First-principles data

With r2SCAN, we obtain for Sb substituting for S (site 1 of 3) in Pb3Sn2S5 (space group C2/m) (1 in 15) (remark: doubtful: the cells may differ in a second way, such as a distortion that only some of them made, so their differences needn't come from the stated change) a substitution energy of 1.28 eV.

Calculations on the point defect N_{C} in 2H-silicon carbide (1 in 18) with PBEsol yield a substitution energy of 0.11 eV.

Calculations on the point defect Mg_{Ti} in monoclinic Ti2ZrHfSi8 (space group Cm) (1 in 4) with PBE yield a substitution energy of 2.59 eV.

With PET-MAD-S 1.6 (machine-learned potential), we obtain for the point defect Ga_{Si} in zinc-blende SiGe (space group F-43m) (1 in 16) a substitution energy of -0.18 eV.

With PBE, we obtain for In substituting for Al in AlBN2 (space group P-4m2) (1 in 8) (remark: doubtful: it includes the strain energy of another functional's geometry) a substitution energy of 4.85 eV.

With r2SCAN+rVV10, we obtain for the point defect N_{C} in orthorhombic carbon (C) (space group Fmmm) (1 in 48) (remark: doubtful: the cells may differ in a second way, such as a distortion that only some of them made, so their differences needn't come from the stated change) a substitution energy of 0.70 eV.

Calculations on the point defect Nb_{Ta} in orthorhombic Al4TaTi (space group Amm2) (1 in 6) with r2SCAN (remark: doubtful: it includes the strain energy of another functional's geometry) yield a substitution energy of -0.38 eV.

Calculations on Se substituting for N (site 3 of 5) in Ga6N5P (space group Cm) (1 in 10) with SevenNet-l3i5 (machine-learned potential) yield a substitution energy of 1.40 eV.

Calculations on the point defect As_{P} in hexagonal lithium phosphide (under +2% of biaxial strain in the (0001) plane, 1 in 18) with r2SCAN (remark: doubtful: it includes the strain energy of another functional's geometry) yield a substitution energy of -0.13 eV.

With revPBE+D3(BJ), we obtain for the point defect Sb_{Si} in hexagonal Ge3Si3N8 (space group P-6) (1 in 6) (remark: doubtful: it includes the strain energy of another functional's geometry) a substitution energy of 6.83 eV.

Calculations on the point defect Sb_{Te} in cubic Zn4TeS3 (space group P-43m) (1 in 4) with PET-OMat-S (machine-learned potential) yield a substitution energy of 1.72 eV.

With LDA, we obtain for the point defect Al_{Si} (site 1 of 5) in tetragonal SnGeSi14 (space group P-42m) (1 in 28) (remark: doubtful: it includes the strain energy of another functional's geometry) a substitution energy of 0.69 eV.

With rVV10, we obtain for the point defect As_{Te} (site 4 of 4) in trigonal Mo4SSe3Te4 (space group P3m1) (1 in 12) a substitution energy of 0.47 eV.

Calculations on the point defect Ba_{Sr} in rhombohedral Nb3SrO6 (space group R3m) (1 in 7) with PET-OMAD-S (machine-learned potential) yield a substitution energy of 0.39 eV.

Calculations on a vanadium dopant on a Ti site in monoclinic TiZrTe4 (space group P2/m) (1 in 4) with MACE-MPA-0 (machine-learned potential) (remark: doubtful: it includes the strain energy of another functional's geometry) yield a substitution energy of 1.33 eV.

Calculations on the point defect Sb_{Ge} in phenacite-type germanium nitride (1 in 12) with r2SCAN (remark: doubtful: it includes the strain energy of another functional's geometry) yield a substitution energy of 3.79 eV.

Calculations on the point defect Ti_{Zr} in orthorhombic HZO (HfZrO4) (space group Pmn21) (1 in 4) with PBEsol yield a substitution energy of 1.29 eV.

With rev-vdW-DF2, we obtain for the point defect Ga_{Ge} (site 1 of 3) in monoclinic Ge3Si7 (space group Cm) (1 in 9) (remark: doubtful: the cell isn't fully relaxed) a substitution energy of 0.45 eV.

With LDA, we obtain for the point defect Ta_{Ir} in tetragonal iridium oxide (IrO2) (space group P42/mnm) (1 in 8) (remark: doubtful: it includes the strain energy of another functional's geometry) a substitution energy of -5.81 eV.

Calculations on the point defect Bi_{Ge} in orthorhombic GeSiO4 (space group C2221) (1 in 4) with WC (remark: doubtful: it includes the strain energy of another functional's geometry) yield a substitution energy of 3.20 eV.

Calculations on the point defect Ge_{Si} in tetragonal Ru2LaSi2 (space group I4/mmm) (1 in 10) with PBE (remark: doubtful: it includes the strain energy of another functional's geometry) yield a substitution energy of 0.57 eV.

Calculations on the point defect Zn_{Ga} in corundum-type gallium oxide (1 in 16) with PET-OMat-S (machine-learned potential) yield a substitution energy of 2.00 eV.

Calculations on V substituting for Ta (next to 2 Ta and 6 W) in TaW (space group P2/m) (1 in 16) with r2SCAN yield a substitution energy of 0.09 eV.

With PET-OMat-S (machine-learned potential), we obtain for the point defect Zr_{Sc} in B2 AlSc (space group Pm-3m) (1 in 16) a substitution energy of 0.27 eV.